According to r2SCAN+rVV10 with HSE06 band edges, P-6m2 WC(10-10) on P42/mnm MgH2(100) (remark: this method failed a lab check: a barrier's change between two metals on one substrate) has an electron injection barrier of 0.887 eV and a hole injection barrier of 3.99 eV.
According to r2SCAN+rVV10 with HSE06 band edges, the tetragonal Ca2ZnN2 (001)/scheelite-type SrZnF4 (001) heterojunction has a valence band offset ΔE_v (positive if lower in SrZnF4) of 6.72 eV and a conduction band offset ΔE_c (positive if lower in SrZnF4) of 0.658 eV.
According to r²SCAN, FeSbTe (space group P21/c) has a V/N of 20.5 Å³/atom.
At the r2SCAN+rVV10 with HSE06 band edges level, the cubic BaZrO3 (100)/cubic CdSe (110) heterojunction, fit 2 shows a valence band offset ΔE_v (positive if lower in CdSe) of -1.95 eV and a conduction band offset ΔE_c (positive if lower in CdSe) of 1.34 eV.
According to r2SCAN+rVV10, SiO2 (101) [I-42d] grown on orthorhombic PdF4 (100) has a shortest nearest-neighbour distance across the interface of 1.56 Å.
At the r2SCAN+rVV10 level, fcc Ag (111) grown on cubic Cu3VS4 (110) (remark: this method failed a lab check: work of separation) shows a work of separation of 1.02 J/m².
At the r2SCAN+rVV10 with HSE06 band edges level, monoclinic Bi2Se3O10 (100) covered by bcc Mo (110) (remark: this method failed a lab check: a barrier's change between two metals on one substrate) shows an electron injection barrier of 1.40 eV and a hole injection barrier of 3.29 eV.
According to HSE06 with r2SCAN's spin-orbit shift, the 2D heterostructure ZrSe2/MoSe2 has a theoretical bandgap of MoSe2 of 1.79 eV and a theoretical bandgap of ZrSe2 of 1.08 eV.
According to r2SCAN+rVV10 with HSE06 band edges, Pnma CuSbS2(001) on C2/m As2Te3(001) has a valence band offset ΔE_v (positive if lower in As2Te3) of -0.354 eV and a conduction band offset ΔE_c (positive if lower in As2Te3) of 0.620 eV.
At the HSE06 + SOC level, Ge/In0.0625Al0.9375As0.1875P0.8125 on GaAs(110) shows a valence band offset ΔE_v (positive if lower in In0.0625Al0.9375As0.1875P0.8125) of 1.45 eV, a theoretical bandgap of Ge of 0.711 eV and a theoretical bandgap of In0.0625Al0.9375As0.1875P0.8125 of 2.02 eV.
At the r²SCAN level, Rh/ZnSe (110) shows an interface energy of 1.27 J/m².
According to r2SCAN+rVV10, cubic CaSe (100) grown on hexagonal MoSe2 (0001) has a work of separation of 0.337 J/m², a shortest nearest-neighbour distance across the interface of 3.61 Å and an interfacial dipole energy of -0.173 eV.